Calculated properties

tetragonal ordered W₀.₅Mo₀.₅O₃ (P4cc), under biaxial strain of -0.5% in the (001) plane by DFT (PBEsol) => strain energy 0.596 meV atom⁻¹, mean biaxial stress (tension positive) -0.787 GPa
trigonal ordered ZnS₀.₅Se₀.₅ (P3m1), under biaxial strain of +1% in the (0001) plane by MACE-MPA-0 (machine-learned potential) => strain energy 1.747 meV atom⁻¹, mean biaxial stress (tension positive) 1.254 GPa
tetragonal ordered Ga₀.₅Al₀.₅P (P4̄m2), uniaxial [100] strain of -1.5% by rev-vdW-DF2 => strain energy 1.744 meV atom⁻¹, σ (uniaxial, tension positive) -1.965 GPa
CdHgS2 (P-4m2), -0.75% biaxial strain in the (001) plane by DFT (PBEsol) => strain energy 0.427 meV atom⁻¹, mean biaxial stress (tension positive) -0.336 GPa
trigonal Ga₃InTeSe₃ (P3m1), under biaxial strain of -2.4% in the (0001) plane, other dimensions fixed by PET-OMAD-S+D3(BJ) (machine-learned potential) => strain energy 10.21 meV atom⁻¹, mean biaxial stress (tension positive) -2.853 GPa
monoclinic ordered Hf₀.₄Ti₀.₆N (C2/m), under biaxial strain of -1% in the (001) plane by PET-MAD-S 1.6 (machine-learned potential) => strain energy 3.354 meV atom⁻¹, mean biaxial stress (tension positive) -5.168 GPa
trigonal ScLiS₂ (P3m1), under biaxial strain of +2% in the (0001) plane by PBE+D3(BJ) => strain energy 3.652 meV atom⁻¹, mean biaxial stress (tension positive) 1.472 GPa
hexagonal lanthanum(III) oxide (P3̄m1), under biaxial strain of -0.8% in the (0001) plane by PET-OMAD-S (machine-learned potential) (remark: doubtful: it relaxed to a cell whose proportions differ from the given one's by over 8%) => strain energy 1.595 meV atom⁻¹, mean biaxial stress (tension positive) -1.603 GPa
orthorhombic silicon dioxide (C222₁), under biaxial strain of -1.5% in the (100) plane by MACE-MPA-0 (machine-learned potential) => strain energy 2.197 meV atom⁻¹, mean biaxial stress (tension positive) -1.510 GPa
rhombohedral KO₃Br (R3m), uniaxial [11̄00] strain of +0.8% by DFT (PBE) => strain energy 0.056 meV atom⁻¹, σ (uniaxial, tension positive) 0.227 GPa
monoclinic Ti₆WTaC₈ (P2/m), uniaxial [010] strain of -2.25% by GFN1-xTB (tight binding) => strain energy 5.985 meV atom⁻¹, σ (uniaxial, tension positive) -9.399 GPa
wurtzite beryllium selenide, under biaxial strain of -3% in the (0001) plane by DFT (PBEsol) => strain energy 19.81 meV atom⁻¹, mean biaxial stress (tension positive) -6.490 GPa